- tetragonal V5Ga3 (I-4m2), neutral vanadium vacancy (next to 6 Ga and 6 V), 32-atom host supercell: PBEsol near-Fermi-level density of states (DOS, window half-width ≈ 0.4 eV) 0.789 states/eV per atom
- tetragonal SrMgZnGa2 (I-4m2), Ga-site Li, 1/10 substitution: r2SCAN+SOC near-Fermi-level density of states (DOS, window half-width ≈ 0.4 eV) 0.431 states/eV per atom
- trigonal Nb3WMn8 (P3m1), neutral Mn on the Nb site (next to 12 Mn, 3 Nb and 1 W), 36-atom host supercell: r2SCAN+rVV10 (remark: doubtful) near-Fermi-level density of states (DOS, window half-width ≈ 0.4 eV) 1.006 states/eV per atom, spin polarization near the Fermi level -1.02 %, net μ_spin per cell 18.93 μB, highest spin magnetic moment among all atomic sites 3.457 μB
- monoclinic YPd6Cu6 (C2/m): HSE06 near-Fermi-level density of states (DOS, window half-width ≈ 0.4 eV) 0.234 states/eV per atom
- Y3Sn2Ge2 (Cmcm): PBEsol near-Fermi-level density of states (DOS, window half-width ≈ 0.4 eV) 0.385 states/eV per atom, E_mix (ref. Y3Ge4 and Y3Sn4, both Cmcm) -2.230 meV atom⁻¹
- Pt5Al3 (Pbam), As substituting for Al (next to 2 Al and 10 Pt), 1 in 12: PBEsol near-Fermi-level density of states (DOS, window half-width ≈ 0.4 eV) 0.333 states/eV per atom
- monoclinic Ti8PdSi2Sb4 (C2), neutral Ar interstitial, 30-atom host supercell: r2SCAN near-Fermi-level density of states (DOS, window half-width ≈ 0.4 eV) 0.758 states/eV per atom
- tetragonal RhPdGa (I4mm), Pd-site Au, 1/9 substitution: WC near-Fermi-level density of states (DOS, window half-width ≈ 0.4 eV) 0.651 states/eV per atom
- orthorhombic LiNb4O6 (Pmmm), neutral Nb vacancy (site 1 of 3), 33-atom host supercell: PBEsol near-Fermi-level density of states (DOS, window half-width ≈ 0.4 eV) 0.282 states/eV per atom
- tetragonal LaPd2GaGe (P4/nmm), neutral C interstitial, 30-atom host supercell: r2SCAN+rVV10 near-Fermi-level density of states (DOS, window half-width ≈ 0.4 eV) 0.560 states/eV per atom
- tetragonal SrPt2Zn4 (P42/mnm), neutral Pt vacancy, 28-atom host supercell: r2SCAN near-Fermi-level density of states (DOS, window half-width ≈ 0.4 eV) 0.296 states/eV per atom
- trigonal Hf3Rh2PdAl3 (P31m), neutral Hf on the Al site, 27-atom host supercell: r2SCAN near-Fermi-level density of states (DOS, window half-width ≈ 0.4 eV) 0.503 states/eV per atom